Crystal & Space group & System & Method & Remark & Result & experiment \\
\hline
Ga$_6$Sb$_5$Bi & No. 115 & - & PET-OMAD-S (machine-learned potential) & - & E$_{form}$ -0.1 eV per atom & - \\
As$_4$S$_3$Se$_3$ & - & 2D sheet & DFT-LDA & - & electron affinity χ 5.1 eV & - \\
Ga3PAs2 & Imm2 & - & PET-MAD-S 1.6 (machine-learned potential) & - & E$_{form}$ -0.5 eV per atom & - \\
HgTe (mercury telluride) & No. 119 & - & DFT-LDA & doubtful & G$_{VRH}$ 17.58 GPa; VRH Young's modulus 47.97 GPa; elastic tensor component C$_{33}$ 70.82 GPa; elastic tensor component C$_{44}$ 26.11 GPa; transverse sound velocity v$_t$ of the polycrystalline aggregate 1.449 km s⁻¹; elastic-constant Debye temperature T$_D$ 152.2 K & HgTe (F-43m): shear modulus = 14.6 GPa (290 K, Hill average from single-crystal stiffnesses), Young's modulus = 39.4 GPa (290 K, Hill average from single-crystal stiffnesses); HgTe (sphalerite, F-43m): Debye temperature = 144 K (0 K) \\
KLa$_2$TaO$_6$ & No. 99 & - & RPBE & - & volume per atom 16 Å^3/atom & - \\
hexagonal NdCo6Si5Sb & P-6m2 & - & DFT (PBE) & - & E$_{form}$ -0.4 eV per atom & - \\
HfGeSi$_2$O$_8$ & No. 44 & - & DFT (PBE) & - & volume per atom 10 Å^3/atom & - \\
HfWO$_5$ & No. 31 & - & RPBE & - & volume per atom 15 Å^3/atom & - \\
WMo$_3$Te$_8$ & No. 25 & -1% uniaxial strain along [001] & rev-vdW-DF2 & - & E$_{strain}$ 0.991 meV atom⁻¹; uniaxial stress (tension positive) -1.214 GPa & - \\
V2O5 & - & sheet, -1.2% uniaxial strain along a shortest lattice vector & DFT (PBE) & - & electron affinity χ 6.7 eV & - \\
InGa3N4 & R3m & - & DFT (PBE) & - & volume per atom 13 Å^3/atom & - \\
In$_3$GaSe$_3$S & - & 2D sheet & DFT (PBE) & - & ionization energy 6.0 eV & - \\